Calculated properties

TiZrO4 in C2/m, monoclinic, -1.5% uniaxial strain along [001] by DFT (r2SCAN) => cell parameter a 12.72 angstrom, lattice constant b 3.876 angstrom, lattice parameter c 6.713 angstrom, density 4.229 g cm⁻³, average distance from each atom to its closest neighbor 1.913 angstrom, shortest Ti–X distance (X in the first shell) 1.821 angstrom [lab value: unstrained TiZrO4 (orthorhombic, Pbcn): density = 5.15 g/cm³ (theoretical density from unit cell)]
Ru5RhPt2 in P3m1, trigonal, +0.75% uniaxial strain along [11-20] by DFT (r2SCAN) => cell parameter a 2.724 angstrom, lattice parameter c 17.49 angstrom, density 14.68 g cm⁻³, average distance from each atom to its closest neighbor 2.634 angstrom, shortest Rh–X distance (X in the first shell) 2.680 angstrom, first-shell Rh bond distance (max.) 2.744 angstrom
Ag5Pd3Al in Imm2, orthorhombic, +2.4% biaxial strain in the (010) plane by DFT (r2SCAN) => cell parameter a 3.973 angstrom, lattice constant b 8.523 angstrom, lattice parameter c 8.750 angstrom, density 9.927 g cm⁻³, average distance from each atom to its closest neighbor 2.751 angstrom, shortest Al–X distance (X in the first shell) 2.674 angstrom
WMoSeTe3 in P3m1, trigonal by rev-vdW-DF2 => cell parameter a 3.472 angstrom, lattice parameter c 27.71 angstrom, density 8.514 g cm⁻³, average distance from each atom to its closest neighbor 2.688 angstrom
TiMoTaC3 in P3m1, trigonal by DFT (r2SCAN) => cell parameter a 3.105 angstrom, lattice parameter c 7.593 angstrom, density 9.449 g cm⁻³, average distance from each atom to its closest neighbor 2.187 angstrom, shortest Ti–X distance (X in the first shell) 2.164 angstrom, first-shell Ti bond distance (max.) 2.204 angstrom
SnGeCSi5 in P222, orthorhombic by DFT (r2SCAN) => cell parameter a 5.266 angstrom, lattice constant b 5.355 angstrom, lattice parameter c 5.383 angstrom, density 3.761 g cm⁻³, average distance from each atom to its closest neighbor 2.175 angstrom, shortest Si–X distance (X in the first shell) 2.027 angstrom
Ru7Al3 in C2/m, monoclinic, at 8 GPa by DFT (r2SCAN) => cell parameter a 12.41 angstrom, lattice constant b 4.276 angstrom, lattice parameter c 5.145 angstrom, density 9.900 g cm⁻³, average distance from each atom to its closest neighbor 2.528 angstrom, shortest Ru–X distance (X in the first shell) 2.508 angstrom
HfZrSe10 in Amm2, orthorhombic, -1.2% biaxial strain in the (001) plane by r2SCAN+D3(BJ) => cell parameter a 12.19 angstrom, lattice constant b 3.648 angstrom, lattice parameter c 13.81 angstrom, density 5.730 g cm⁻³, average distance from each atom to its closest neighbor 2.535 angstrom, shortest Hf–X distance (X in the first shell) 2.704 angstrom
Ta2B in I4/mcm, tetragonal by DFT (r2SCAN) => cell parameter a 5.784 angstrom, lattice parameter c 4.869 angstrom, density 15.20 g cm⁻³, average distance from each atom to its closest neighbor 2.462 angstrom [lab value: a = 5.778 Å (tetragonal), density = 15.21 g/cm³ (tetragonal, theoretical density)]
PdS6Br2 in P-1, triclinic, -0.5% uniaxial strain along [001] by r2SCAN+rVV10 => cell parameter a 4.273 angstrom, lattice constant b 7.244 angstrom, lattice parameter c 7.661 angstrom, density 3.589 g cm⁻³, average distance from each atom to its closest neighbor 2.177 angstrom, shortest S–X distance (X in the first shell) 2.041 angstrom
CrRu3 in Pmm2, orthorhombic by DFT (r2SCAN) => cell parameter a 2.690 angstrom, lattice constant b 4.212 angstrom, lattice parameter c 4.615 angstrom, density 11.28 g cm⁻³, average distance from each atom to its closest neighbor 2.600 angstrom
TaPt2S4Te2 in C2/m, monoclinic by DFT (r2SCAN) => cell parameter a 18.67 angstrom, lattice constant b 3.620 angstrom, lattice parameter c 6.394 angstrom, density 7.399 g cm⁻³, average distance from each atom to its closest neighbor 2.481 angstrom, angle β between the conventional lattice vectors a and c 97.58 degrees